Computed values

Cu₃PSe₄(010) (Pmn2₁) with a NaI(100) (Fm3̄m) overlayer by r²SCAN+rVV10 → work of separation 0.232 J m-2, d_min (film–substrate) 2.72 Å, potential step due to the interface dipole -0.476 eV
CaMg₂As₂(0001) (P3̄m1) with an YNi₂(111) (Fd3̄m) overlayer by r²SCAN+rVV10 (remark: this method failed a lab check: work of separation) → work of separation 2.03 J m-2